Simulation summary

crystal, space group, system, method, remark, ΔE vs. Cm order [meV per atom]
MgCu2In2S5, Cc, -, GGA-PBEsol, -, -1.121
Sb4O2S2TeSe, P-1, "67% unlike-species pairs, P-1 ordering", r²SCAN+D3(BJ), -, 2.210
RuIrNi3Al5, P-1, "33% unlike-species pairs, P-1 ordering", PET-OMat-S (machine-learned potential), -, 1.786
PtPdSe3S, P1, -, MACE-MPA-0 (machine-learned potential), doubtful: it includes the strain energy of another functional's geometry, 1.950
CaZn3O4, P1, "42% unlike-species pairs, P1 ordering", vdW-DF, doubtful: a label or description may not fit the structure that was computed, 0.012
Sc2Al3SiGe, P-1, P-1 order with 0% unlike pairs, HSE, doubtful: it includes the strain energy of another functional's geometry, -1.075
Ni2Pd2Au3In2, P1, P1 order, SG4, doubtful: it includes the strain energy of another functional's geometry, -8.586
Co2NiIr2Al5, P-1, C2/m ordering, SOGGA11, doubtful: it includes the strain energy of another functional's geometry, 3.704
Mg2Cd2ZnS5, P1, "55% unlike-species pairs, P1 ordering", r²SCAN, -, -1.315
SrVSbO6, P-1, P-1 order with 33% unlike pairs, revTPSS, doubtful: it includes the strain energy of another functional's geometry, -36.51
HfZrS2Se2, P3m1, -, r²SCAN, doubtful: it includes the strain energy of another functional's geometry, 0.268
BiSbS4, P1, "50% unlike-species pairs, P1 ordering", PET-OMAD-S+D3(BJ) (machine-learned potential), -, 1.123
ZrTa3Pt2Ge4, P1, P1 order with 44% unlike pairs, HSE, doubtful: it includes the strain energy of another functional's geometry, -3.481
Na2BaSrB2O6, C2/m, "40% unlike-species pairs, C2/m ordering", SCAN+rVV10, doubtful: it includes the strain energy of another functional's geometry, -0.355
Al2SSeTe, P1, "52% unlike-species pairs, P1 ordering", MS2, doubtful: it includes the strain energy of another functional's geometry, -13.02
ZrTeSe, P1, "67% unlike-species pairs, P1 ordering", BLYP, doubtful: it includes the strain energy of another functional's geometry, 2.340
BeZnSe2, Cm, -, PBEsol+D3(BJ), doubtful: it includes the strain energy of another functional's geometry, 23.52
Cu2CdSnSeTe3, P1, -, r²SCAN, -, 2.185
Li2HgGeS3Se, P1, P1 order with 67% unlike pairs, revM06, doubtful: it includes the strain energy of another functional's geometry, 1.022
Cu2HgGeSe3Te, Ama2, -, BEEF-vdW, doubtful: it includes the strain energy of another functional's geometry, 5.462
InAl4AsPSb3, P1, "60% unlike-species pairs, P1 ordering", GGA-PBEsol, -, 0.407
MgHgSe2, Cm, -, PBEsol+D3(BJ), doubtful: it includes the strain energy of another functional's geometry, 0.440
Si2S3Se, P1, P1 ordering, rev-vdW-DF2, -, -0.011
NaLi3O4, P-1, "44% unlike-species pairs, P-1 ordering", r²SCAN, "doubtful: the cells may differ in a second way, such as a distortion that only some of them made, so their differences needn't come from the stated change", -21.64
NbMoWPt2Si6, P1, P1 order with 100% unlike pairs, HSE, doubtful: it includes the strain energy of another functional's geometry, 0.058
Ag2CdGeS3Te, Pc, -, r²SCAN, -, -0.109
HfZr3Si8, Cm, Imm2 order, HSE12, doubtful: it includes the strain energy of another functional's geometry, 0.021
Ta3WB4, P-1, -, SOGGA, doubtful: it includes the strain energy of another functional's geometry, 1.949
Sc2AlNbO7, C2/m, C2/m order with 0% unlike pairs, SCAN, doubtful: it includes the strain energy of another functional's geometry, 86.61
MgZnS2, Cc, -, GGA-PBEsol, -, 0.069
Ti2Nb4Ni9, C2/m, -, HSE12s, doubtful: it includes the strain energy of another functional's geometry, 4.416
K2CdGeSe3S, P2, -, GGA-PBEsol, -, 0.440